According to r²SCAN, a neutral zirconium-site vacancy (next to 12 Mn and 4 Zr) in GaMn8Zr3 (No. 156) (36-atom cell) (remark: doubtful) has an average DOS within approximately ±0.4 eV of the Fermi level of 0.953 states/eV per atom and a spin polarization near the Fermi level of -4.54 %.
At the TM level, LaPtGeN (P4/nmm) shows an average DOS within approximately ±0.4 eV of the Fermi level of 0.347 states/eV per atom.
At the optPBE-vdW level, a neutral Ag vacancy in Sc4RuAg (P4/mmm) (24-atom cell) shows an average DOS within approximately ±0.4 eV of the Fermi level of 1.262 states/eV per atom.
According to HSE, substitutional molybdenum on the iron site in Ni5Pt2Fe2Mn (No. 12) (1 in 6) has an average DOS within approximately ±0.4 eV of the Fermi level of 0.343 states/eV per atom, a spin polarization near the Fermi level of -7.12 %, a total magnetization of the cell of 42.25 μ_B and a max. atomic spin moment ms of 3.902 μ_B.
At the r²SCAN level, a neutral palladium-site vacancy (site 1 of 2) in Pd6PtCr (No. 123) (32-atom cell) shows an average DOS within approximately ±0.4 eV of the Fermi level of 1.218 states/eV per atom, a spin polarization near the Fermi level of 37.63 % and a max. atomic spin moment ms of 3.519 μ_B.
At the r²SCAN level, substitutional silver on the palladium site in Pd2Ca6Ge (No. 157) (1 in 6) shows an average DOS within approximately ±0.4 eV of the Fermi level of 0.552 states/eV per atom.
According to rMS-RPBEl, InNi8Ca3 (No. 160) has an average DOS within approximately ±0.4 eV of the Fermi level of 0.830 states/eV per atom.
According to r²SCAN+rVV10, a neutral native antimony interstitial in Zr3HfSb2As2 (No. 156) (32-atom cell) has an average DOS within approximately ±0.4 eV of the Fermi level of 0.380 states/eV per atom.
According to r²SCAN+SOC, substitutional rhodium on the silicon site in CaF2-type CoSi2 (1 in 16) has an average DOS within approximately ±0.4 eV of the Fermi level of 0.334 states/eV per atom.
At the optB88-vdW level, substitutional barium on the strontium site in Sn3PdSr (No. 107) (1 in 5) shows an average DOS within approximately ±0.4 eV of the Fermi level of 0.329 states/eV per atom.
At the r²SCAN level, GaZnPdSr (No. 160) shows an average DOS within approximately ±0.4 eV of the Fermi level of 0.422 states/eV per atom.
According to rev-vdW-DF2, substitutional lead on the aluminum site (12-fold site) in Al5RhCa (No. 123) (1 in 20) has an average DOS within approximately ±0.4 eV of the Fermi level of 0.324 states/eV per atom.